Relaxed structures from a DFT study of interstitial Ag at the Zn core of the 30° Shockley partial in ZnS (F-43m)

They can include metastable forms and reference structures, such as a clean host or a free molecule. Learned potentials proposed many of the starting structures, and made any amorphous part.

The defect in the perfect supercell (AgS288Zn288, charge +1), relaxed in r2SCAN:
577
Lattice="19.8046 -18.672 0 19.8046 18.672 0 0 0 15.2456" pbc="T T T"
Zn 19.808 -18.665 0.001
S 19.8 -16.333 0.001
Zn 22 -15.559 0.002
S 15.4 -13.217 0.001
S 21.995 -13.225 0.001
Zn 24.19 -12.453 0.005
Zn 17.6 -12.441 0.001
S 11.002 -10.106 0
S 17.598 -10.109 0.001
S 24.175 -10.116 0.007
Zn 13.202 -9.329 0
Zn 19.795 -9.332 0.001
Zn 26.354 -9.324 0.039
S 13.202 -6.996 0
S 19.802 -6.999 0
S 26.396 -6.997 0.002
Zn 8.804 -6.219 0
Zn 15.402 -6.221 0
Zn 21.998 -6.219 0.001
Zn 28.58 -6.2 0.027
S 8.802 -3.885 0.001
S 15.404 -3.887 0
S 22.005 -3.887 -0.001
S 28.602 -3.875 0.002
S 35.214 -3.876 0.002
Zn 4.403 -3.109 0.001
Zn 11.003 -3.111 0
Zn 17.604 -3.113 0
Zn 24.201 -3.105 0
Zn 30.783 -3.061 0.038
S 4.399 -0.775 0.001
S 11.002 -0.775 0.001
S 17.607 -0.778 -0.001
S 24.207 -0.774 -0.001
S 37.41 -0.769 0
S 30.802 -0.743 0.007
Zn 6.6 -0.003 0.001
Zn 13.204 -0.006 0.001
Zn 19.807 0 -0.001
Zn 26.403 0.011 0
Zn 33.01 0.022 0.005
S 6.596 2.333 0.001
S 13.206 2.333 0.001
S 19.808 2.335 -0.001
S 26.407 2.341 0
S 33.006 2.35 0.001
Zn 8.796 3.098 0.002
Zn 15.41 3.095 0.001
Zn 22.009 3.114 -0.001
Zn 28.605 3.126 0.001
Zn 35.208 3.125 0.001
S 8.794 5.44 0.002
S 15.413 5.437 0.003
S 22.009 5.448 -0.001
S 28.606 5.456 0
Zn 10.999 6.179 0.003
Zn 17.619 6.218 0.001
Zn 24.21 6.229 0
Zn 30.806 6.234 0.001
S 10.985 8.534 0.029
S 17.619 8.557 0.002
S 24.21 8.562 -0.001
Zn 19.826 9.34 0.001
Zn 26.41 9.343 0
S 13.223 11.701 0.024
S 19.81 11.673 0.001
S 26.407 11.676 0
Zn 15.448 12.471 0.004
Zn 22.015 12.454 0.001
S 22.006 14.786 0
Zn 17.618 15.574 0.002
Zn 13.315 9.266 0.18
Zn 18.701 -15.554 1.907
S 18.698 -13.222 1.907
S 25.3 -13.224 1.907
Zn 14.301 -12.439 1.907
Zn 20.896 -12.446 1.908
S 14.3 -10.107 1.906
S 20.892 -10.112 1.909
S 27.496 -10.113 1.91
Zn 9.904 -9.329 1.906
Zn 16.499 -9.331 1.907
Zn 23.083 -9.332 1.916
Zn 29.682 -9.323 1.937
S 9.902 -6.995 1.906
S 16.502 -6.998 1.906
S 23.099 -6.999 1.907
S 29.703 -6.995 1.909
Zn 12.103 -6.22 1.906
Zn 18.701 -6.222 1.906
Zn 25.291 -6.214 1.913
Zn 31.892 -6.199 1.934
S 5.502 -3.885 1.906
S 12.103 -3.885 1.906
S 18.705 -3.889 1.905
S 25.303 -3.884 1.906
S 31.907 -3.874 1.909
Zn 7.703 -3.11 1.906
Zn 14.304 -3.113 1.906
Zn 20.903 -3.109 1.905
Zn 27.496 -3.096 1.912
Zn 34.113 -3.095 1.911
S 1.1 -0.773 1.907
S 7.701 -0.775 1.907
S 14.305 -0.777 1.906
S 20.907 -0.776 1.904
S 27.504 -0.767 1.907
S 34.107 -0.768 1.906
Zn 3.301 0.003 1.907
Zn 9.902 -0.004 1.907
Zn 16.507 -0.007 1.905
Zn 23.105 0.004 1.905
Zn 29.699 0.025 1.915
Zn 36.311 0.011 1.907
S 3.298 2.337 1.906
S 9.901 2.334 1.907
S 16.51 2.329 1.906
S 23.108 2.337 1.904
S 36.306 2.341 1.906
S 29.704 2.352 1.909
Zn 5.497 3.111 1.907
Zn 12.104 3.096 1.909
Zn 18.711 3.107 1.905
Zn 25.307 3.119 1.905
Zn 31.906 3.126 1.908
S 12.106 5.439 1.911
S 18.712 5.444 1.905
S 25.308 5.451 1.905
S 31.905 5.456 1.907
Zn 7.692 6.219 1.911
Zn 14.318 6.164 1.921
Zn 20.915 6.225 1.905
Zn 27.507 6.233 1.906
S 20.915 8.56 1.906
S 27.508 8.566 1.905
Zn 16.57 9.347 1.921
Zn 23.117 9.341 1.905
S 16.516 11.674 1.911
S 23.109 11.674 1.906
Zn 18.723 12.458 1.909
Zn 25.311 12.454 1.906
S 18.708 14.788 1.907
Zn 20.911 15.567 1.907
S 14.37 8.514 2.003
Zn 19.805 -18.666 3.812
S 19.802 -16.334 3.812
Zn 22.001 -15.557 3.812
S 15.4 -13.22 3.812
S 22.001 -13.223 3.812
Zn 17.599 -12.443 3.813
Zn 24.198 -12.447 3.813
S 11.001 -10.106 3.812
S 17.597 -10.11 3.813
S 24.198 -10.112 3.813
Zn 13.201 -9.33 3.812
Zn 19.794 -9.332 3.814
Zn 26.39 -9.331 3.819
S 13.202 -6.997 3.812
S 19.801 -6.999 3.812
S 26.402 -6.998 3.812
Zn 8.804 -6.218 3.812
Zn 15.402 -6.221 3.811
Zn 21.997 -6.219 3.813
Zn 28.594 -6.211 3.819
S 8.802 -3.884 3.812
S 15.404 -3.888 3.811
S 22.003 -3.886 3.811
S 28.605 -3.882 3.811
S 35.209 -3.885 3.811
Zn 4.404 -3.107 3.812
Zn 11.003 -3.111 3.812
Zn 17.604 -3.115 3.811
Zn 24.2 -3.105 3.813
Zn 30.801 -3.093 3.817
S 4.401 -0.773 3.812
S 11.003 -0.775 3.812
S 17.608 -0.781 3.81
S 24.205 -0.773 3.811
S 30.805 -0.766 3.812
S 37.408 -0.773 3.811
Zn 6.601 0.002 3.812
Zn 13.205 -0.007 3.812
Zn 19.807 -0.001 3.81
Zn 26.401 0.011 3.813
Zn 33.007 0.013 3.813
S 6.6 2.338 3.812
S 13.207 2.331 3.813
S 19.81 2.333 3.81
S 26.405 2.342 3.812
S 33.005 2.342 3.812
Zn 8.799 3.109 3.813
Zn 15.413 3.09 3.816
Zn 22.01 3.113 3.81
Zn 28.603 3.127 3.814
Zn 35.206 3.12 3.812
S 8.801 5.448 3.811
S 15.422 5.427 3.824
S 22.011 5.447 3.81
S 28.605 5.457 3.812
Zn 11 6.217 3.816
Zn 17.622 6.215 3.814
Zn 24.212 6.229 3.811
Zn 30.806 6.234 3.812
S 11.003 8.558 3.816
S 17.632 8.553 3.824
S 24.213 8.562 3.81
Zn 19.833 9.34 3.816
Zn 26.412 9.344 3.811
S 13.207 11.675 3.814
S 19.813 11.673 3.813
S 26.408 11.677 3.811
Zn 15.412 12.458 3.815
Zn 22.016 12.455 3.812
S 22.007 14.787 3.812
Zn 17.609 15.569 3.812
Zn 13.193 9.348 3.851
Zn 18.702 -15.555 5.717
S 18.7 -13.222 5.717
S 25.303 -13.223 5.717
Zn 14.3 -12.441 5.717
Zn 20.898 -12.445 5.717
S 14.299 -10.109 5.717
S 20.898 -10.111 5.717
S 27.502 -10.112 5.716
Zn 9.903 -9.328 5.717
Zn 16.497 -9.332 5.717
Zn 23.094 -9.332 5.717
Zn 29.695 -9.331 5.716
S 9.902 -6.995 5.717
S 16.501 -6.998 5.717
S 23.101 -6.999 5.717
S 29.706 -6.998 5.715
Zn 12.103 -6.22 5.718
Zn 18.699 -6.222 5.717
Zn 25.295 -6.216 5.716
Zn 31.902 -6.209 5.713
S 5.503 -3.884 5.717
S 12.103 -3.886 5.717
S 18.704 -3.889 5.717
S 25.304 -3.885 5.716
S 31.908 -3.881 5.715
Zn 7.704 -3.108 5.717
Zn 14.304 -3.114 5.717
Zn 20.902 -3.109 5.717
Zn 27.499 -3.1 5.716
Zn 34.11 -3.1 5.716
S 1.099 -0.773 5.717
S 7.702 -0.773 5.717
S 14.306 -0.779 5.717
S 20.906 -0.776 5.717
S 27.505 -0.77 5.716
S 34.107 -0.771 5.717
Zn 3.3 0.004 5.717
Zn 9.902 0 5.717
Zn 16.509 -0.013 5.717
Zn 23.104 0.005 5.717
Zn 29.702 0.015 5.717
Zn 36.309 0.009 5.717
S 3.298 2.338 5.717
S 9.903 2.337 5.717
S 16.515 2.321 5.717
S 23.107 2.337 5.717
S 29.704 2.344 5.717
S 36.306 2.34 5.717
Zn 5.497 3.113 5.717
Zn 12.104 3.104 5.717
Zn 18.714 3.105 5.717
Zn 25.305 3.12 5.717
Zn 31.905 3.123 5.717
S 12.107 5.445 5.716
S 18.718 5.44 5.717
S 25.307 5.452 5.717
S 31.905 5.454 5.717
Zn 7.695 6.223 5.717
Zn 14.309 6.21 5.716
Zn 20.919 6.223 5.717
Zn 27.506 6.235 5.717
S 14.321 8.55 5.715
S 20.925 8.557 5.717
S 27.508 8.567 5.717
Zn 16.523 9.341 5.716
Zn 23.123 9.342 5.717
S 16.51 11.672 5.715
S 23.111 11.675 5.717
Zn 18.716 12.455 5.716
Zn 25.312 12.455 5.717
S 18.706 14.786 5.717
Zn 20.909 15.566 5.717
Zn 19.805 -18.666 7.622
S 19.802 -16.334 7.623
Zn 22.001 -15.557 7.622
S 15.4 -13.22 7.623
S 22 -13.223 7.623
Zn 17.599 -12.443 7.622
Zn 24.197 -12.447 7.621
S 11.001 -10.106 7.623
S 17.597 -10.11 7.622
S 24.197 -10.112 7.621
Zn 13.201 -9.33 7.623
Zn 19.793 -9.332 7.62
Zn 26.39 -9.331 7.614
S 13.202 -6.997 7.623
S 19.8 -6.999 7.622
S 26.401 -6.998 7.621
Zn 8.804 -6.218 7.623
Zn 15.402 -6.221 7.623
Zn 21.996 -6.219 7.62
Zn 28.593 -6.211 7.611
S 8.802 -3.884 7.623
S 15.404 -3.888 7.623
S 22.003 -3.887 7.622
S 28.605 -3.882 7.62
S 35.209 -3.885 7.622
Zn 4.404 -3.107 7.623
Zn 11.003 -3.111 7.623
Zn 17.604 -3.115 7.624
Zn 24.199 -3.104 7.62
Zn 30.801 -3.094 7.614
S 4.401 -0.773 7.623
S 11.003 -0.775 7.622
S 17.608 -0.781 7.624
S 24.205 -0.773 7.622
S 30.805 -0.766 7.621
S 37.408 -0.773 7.622
Zn 6.601 0.002 7.623
Zn 13.205 -0.007 7.622
Zn 19.807 -0.002 7.623
Zn 26.401 0.011 7.62
Zn 33.007 0.013 7.62
S 6.6 2.338 7.623
S 13.207 2.331 7.621
S 19.81 2.333 7.624
S 26.405 2.342 7.622
S 33.005 2.342 7.622
Zn 8.799 3.109 7.621
Zn 15.413 3.089 7.617
Zn 22.01 3.113 7.623
Zn 28.603 3.127 7.62
Zn 35.206 3.12 7.622
S 8.801 5.448 7.622
S 15.422 5.427 7.609
S 22.011 5.447 7.624
S 28.605 5.457 7.622
Zn 11 6.217 7.617
Zn 17.622 6.215 7.619
Zn 24.212 6.229 7.623
Zn 30.806 6.234 7.622
S 11.004 8.558 7.616
S 17.632 8.553 7.608
S 24.213 8.562 7.624
Zn 13.193 9.348 7.579
Zn 19.833 9.34 7.617
Zn 26.412 9.344 7.624
S 13.207 11.675 7.613
S 19.813 11.673 7.62
S 26.408 11.677 7.623
Zn 15.413 12.459 7.615
Zn 22.016 12.455 7.622
S 22.007 14.787 7.622
Zn 17.609 15.569 7.621
S 14.372 8.513 9.427
Zn 18.701 -15.555 9.528
S 18.698 -13.222 9.528
S 25.3 -13.225 9.528
Zn 14.301 -12.439 9.528
Zn 20.896 -12.446 9.526
S 14.3 -10.107 9.528
S 20.891 -10.113 9.526
S 27.495 -10.114 9.523
Zn 9.904 -9.329 9.529
Zn 16.499 -9.331 9.528
Zn 23.082 -9.332 9.518
Zn 29.681 -9.324 9.494
S 9.902 -6.995 9.529
S 16.502 -6.998 9.529
S 23.098 -6.999 9.526
S 29.702 -6.995 9.521
Zn 12.103 -6.22 9.529
Zn 18.701 -6.222 9.529
Zn 25.29 -6.214 9.519
Zn 31.89 -6.2 9.492
S 5.502 -3.885 9.528
S 12.103 -3.885 9.529
S 18.705 -3.889 9.529
S 25.302 -3.884 9.526
S 31.906 -3.875 9.523
Zn 7.703 -3.11 9.528
Zn 14.304 -3.113 9.529
Zn 20.903 -3.11 9.529
Zn 27.495 -3.096 9.52
Zn 34.112 -3.095 9.523
S 1.1 -0.773 9.528
S 7.701 -0.775 9.528
S 14.305 -0.777 9.528
S 20.907 -0.777 9.529
S 27.504 -0.767 9.526
S 34.107 -0.768 9.527
Zn 3.301 0.003 9.528
Zn 9.902 -0.004 9.528
Zn 16.507 -0.007 9.529
Zn 23.105 0.004 9.528
Zn 29.698 0.026 9.517
Zn 36.31 0.011 9.527
S 3.297 2.337 9.528
S 9.901 2.334 9.527
S 16.51 2.329 9.528
S 23.108 2.337 9.529
S 36.305 2.341 9.528
S 29.704 2.352 9.525
Zn 5.496 3.111 9.527
Zn 12.103 3.096 9.525
Zn 18.711 3.107 9.528
Zn 25.307 3.119 9.528
Zn 31.906 3.126 9.526
S 12.106 5.439 9.522
S 18.712 5.444 9.528
S 25.308 5.451 9.529
S 31.905 5.456 9.528
Zn 7.691 6.219 9.523
Zn 14.319 6.162 9.511
Zn 20.915 6.225 9.528
Zn 27.507 6.233 9.529
S 20.915 8.559 9.528
S 27.508 8.566 9.529
Zn 16.57 9.347 9.51
Zn 23.117 9.341 9.529
S 16.517 11.675 9.52
S 23.109 11.674 9.528
Zn 18.725 12.458 9.524
Zn 25.311 12.454 9.529
S 18.708 14.788 9.527
Zn 20.912 15.567 9.527
Zn 13.313 9.253 11.253
Zn 19.807 -18.665 11.433
S 19.8 -16.334 11.434
Zn 22 -15.559 11.433
S 15.4 -13.217 11.434
S 21.994 -13.226 11.433
Zn 24.19 -12.453 11.429
Zn 17.6 -12.441 11.434
S 11.002 -10.106 11.435
S 17.598 -10.109 11.434
S 24.175 -10.117 11.427
Zn 13.202 -9.329 11.434
Zn 19.795 -9.332 11.433
Zn 26.353 -9.325 11.393
S 13.202 -6.996 11.435
S 19.802 -6.999 11.434
S 26.393 -6.998 11.429
Zn 8.804 -6.219 11.435
Zn 15.402 -6.221 11.435
Zn 21.998 -6.22 11.433
Zn 28.576 -6.2 11.4
S 8.802 -3.885 11.434
S 15.404 -3.887 11.435
S 22.005 -3.887 11.434
S 28.601 -3.875 11.429
S 35.213 -3.876 11.432
Zn 4.403 -3.109 11.434
Zn 11.003 -3.111 11.434
Zn 17.604 -3.113 11.435
Zn 24.2 -3.105 11.433
Zn 30.781 -3.058 11.394
S 4.399 -0.775 11.434
S 11.002 -0.775 11.434
S 17.607 -0.778 11.435
S 24.207 -0.774 11.434
S 37.409 -0.769 11.434
S 30.802 -0.742 11.426
Zn 6.599 -0.003 11.434
Zn 13.204 -0.006 11.434
Zn 19.807 0 11.434
Zn 26.403 0.011 11.432
Zn 33.01 0.023 11.428
S 6.596 2.333 11.434
S 13.205 2.333 11.433
S 19.808 2.335 11.435
S 26.407 2.341 11.434
S 33.006 2.35 11.433
Zn 8.796 3.098 11.432
Zn 15.41 3.095 11.433
Zn 22.009 3.114 11.434
Zn 28.605 3.126 11.433
Zn 35.208 3.125 11.433
S 8.793 5.44 11.432
S 15.413 5.438 11.431
S 22.009 5.448 11.434
S 28.606 5.456 11.434
Zn 10.998 6.18 11.43
Zn 17.618 6.218 11.432
Zn 24.21 6.229 11.434
Zn 30.806 6.234 11.434
S 10.985 8.534 11.403
S 17.618 8.557 11.43
S 24.21 8.562 11.435
Zn 19.826 9.34 11.432
Zn 26.41 9.343 11.435
S 13.224 11.696 11.399
S 19.811 11.673 11.432
S 26.407 11.676 11.434
Zn 15.448 12.47 11.428
Zn 22.015 12.454 11.434
S 22.006 14.786 11.434
Zn 17.618 15.574 11.431
Zn 18.706 -15.55 13.34
S 18.7 -13.219 13.34
S 25.28 -13.24 13.34
Zn 14.302 -12.439 13.34
Zn 20.898 -12.445 13.34
S 27.379 -10.155 13.339
S 14.301 -10.107 13.34
S 20.894 -10.111 13.34
Zn 29.485 -9.406 13.338
Zn 9.903 -9.329 13.34
Zn 16.5 -9.331 13.34
Zn 23.086 -9.331 13.34
S 9.902 -6.995 13.34
S 16.502 -6.998 13.34
S 23.1 -6.999 13.34
S 29.673 -6.969 13.336
Zn 12.103 -6.22 13.34
Zn 18.701 -6.221 13.34
Zn 25.292 -6.215 13.339
Zn 31.915 -5.984 13.325
S 5.501 -3.886 13.34
S 12.103 -3.885 13.34
S 18.705 -3.888 13.34
S 25.305 -3.886 13.339
S 31.908 -3.749 13.337
Zn 7.702 -3.11 13.34
Zn 14.304 -3.112 13.34
Zn 20.903 -3.109 13.34
Zn 27.497 -3.096 13.339
Zn 34.156 -3.06 13.34
S 1.097 -0.775 13.34
S 7.7 -0.775 13.34
S 14.305 -0.776 13.34
S 20.907 -0.776 13.34
S 27.506 -0.768 13.339
S 34.115 -0.742 13.339
Zn 3.298 -0.002 13.34
Zn 9.901 -0.005 13.34
Zn 16.507 -0.006 13.34
Zn 23.105 0.004 13.339
Zn 29.7 0.023 13.34
Zn 36.321 0.024 13.34
S 3.29 2.331 13.34
S 9.9 2.334 13.34
S 16.509 2.331 13.34
S 23.108 2.337 13.34
S 29.705 2.35 13.34
S 36.309 2.35 13.34
Zn 5.488 3.097 13.34
Zn 12.103 3.092 13.34
Zn 18.711 3.109 13.34
Zn 25.307 3.119 13.34
Zn 31.906 3.127 13.34
S 12.104 5.439 13.339
S 18.709 5.446 13.339
S 25.308 5.451 13.34
S 31.906 5.457 13.34
Zn 7.674 6.167 13.34
Zn 14.312 6.18 13.34
Zn 20.914 6.224 13.34
Zn 27.507 6.233 13.34
S 14.342 8.534 13.338
S 20.912 8.559 13.339
S 27.508 8.566 13.34
Zn 16.552 9.347 13.339
Zn 23.115 9.341 13.34
Ag 12.095 10.121 13.341
S 16.514 11.676 13.339
S 23.108 11.674 13.34
Zn 18.726 12.458 13.339
Zn 25.31 12.453 13.34
S 18.706 14.788 13.339
Zn 20.911 15.565 13.34
